Simulation summary

compound & system & method & remark & result \\
\hline
α-quartz SiO2(0001) with 9.7 F per nm² & etch step (*O)2SiF2 + ClF3(g) → (*O)SiF3 + *OClF2 (ClF3 breaking the Si-O back bond), 1.44 nm² supercell & rev-vdW-DF2//r2SCAN+rVV10 & r2SCAN+rVV10 missed its lab check on barriers; a lower path may exist & forward activation barrier starting from the adsorbed reactant 1.43 eV; ΔE$_{TS}$ (relative to the separated reactants) 1.21 eV; overall activation energy, taken as the largest climb from any state to a later one 1.43 eV \\
β-Si3N4(0001) with 6.0 OH and 6.0 NH per nm², carrying the product of O-H* + MoOF4 → O-MoOF3* + HF & reaction MoOF3* + H2 → MoHF3(OH)*, 1.50 nm² cell & HSE06-D3(BJ)//r2SCAN+rVV10 & not checked against measurements; the precursor's own reaction is doubtful; the slab has a lower form & E$_{TS}$ − E$_{IS}$, with the adsorbed state as initial state (IS) 2.37 eV; saddle-point energy relative to the isolated reactants 2.25 eV; reaction energy from the separated reactants to the adsorbed products, with the surface annealed 1.10 eV \\
otherwise clean Si(001)-2×1 & reaction GaCl2* → GaCl* + Cl* (decomposition of an adsorbed fragment; the group's Cl moves to a surface Si atom that is three or more bonds from its site, and its Ga atom bonds to a surface Si atom that is two bonds from its site) at the two atoms of one dimer (Si-GaCl2 and Si-Cl), 2.36 nm² cell & r2SCAN+rVV10 & this method missed its lab check on barriers; a lower path may exist; a state with two lone dangling bonds may have a lower, spin-polarized form; the reference surface isn't in its lowest form & E$_a$ (relative to an intermediate) 0.05 eV; ΔE‡_rev 0.85 eV \\
H-passivated Si(001)-(2×1) & reaction GeH4(g) + H* → GeH3* + H2(g) (exchange with a surface group; the molecule's Ge atom gives one of its own H atoms to the leaving group, and takes the surface's) at a surface Ge atom next to Si, 2.36 nm² supercell & HSE06-D3(BJ)//r2SCAN+rVV10 & not checked against measurements & surface reaction barrier from the adsorbed reactant, E$_{act}$ 2.16 eV; energy of the transition state above the separated reactants 1.86 eV; energy barrier of the reverse surface reaction, from adsorbed products 2.43 eV; E$_a$,overall incl. desorption (largest energy increase from any state to a later one) 2.16 eV \\